Computed values

Formula; Case; Method; Minimum N-Si internuclear distance [Å]; Minimum N-Ti internuclear distance [Å]; Bader charge on the nitrogen solute [e]; Increase in normal expansion over the pure, solute-free grain boundary [Å]
N interstitial at a (011) twin boundary in C54-phase TiSi2; coverage of 3.53 solute atoms per nm², with c the longest axis and a the shortest; DFT (r2SCAN); 1.73; 1.95; -2.19; 0.18